Computed values

When Cs2CuCrCl6 (Fm-3m) is calculated with r²SCAN+U, the density ρ is 3.98 g/cm3 and the energy above the lowest-energy combination of other phases is 47 meV atom⁻¹.
We ran r2SCAN meta-GGA on rhombohedral thallium nickelate (TlNiO3) (R3, No. 146) and found that its density ρ is 9.61 g/cm3 and its cohesive energy of the solid is 3.93 eV atom⁻¹.
We ran r2SCAN meta-GGA on marcasite-type nickel diselenide and found that its density ρ is 6.43 g/cm3, its energy above the lowest-energy combination of other phases is -32 meV atom⁻¹ and its cohesive energy of the solid is 3.56 eV atom⁻¹. Experiment gives it a density of 6.72 g/cm³ (kullerudite, calculated from cell, X-ray).
We ran r²SCAN+rVV10 on cubic Rb3VSe4 (I-43m, No. 217) and found that its density ρ is 3.82 g/cm3, its energy above the lowest-energy combination of other phases is 66 meV atom⁻¹ and its cohesive energy of the solid is 3.48 eV atom⁻¹.
When trigonal TlLu(SeO4)2 (P-3m1, No. 164) is calculated with r2SCAN meta-GGA, the density ρ is 5.11 g/cm3 and the cohesive energy of the solid is 4.32 eV atom⁻¹.
We ran r2SCAN meta-GGA on monoclinic SrGaRuO5 (C2/c, No. 15) and found that its density ρ is 5.44 g/cm3 and its cohesive energy of the solid is 5.15 eV atom⁻¹.
We ran DFT (PBE) on orthorhombic SrCrHO2 (Pmma, No. 51) and found that its density ρ is 5.07 g/cm3, its energy above the lowest-energy combination of other phases is 22 meV atom⁻¹ and its cohesive energy of the solid is 4.65 eV atom⁻¹.
When monoclinic Na2NiOsO6 (P2_1/c, No. 14) is calculated with r²SCAN+U, the density ρ is 6.01 g/cm3 and the energy above the lowest-energy combination of other phases is 9 meV atom⁻¹.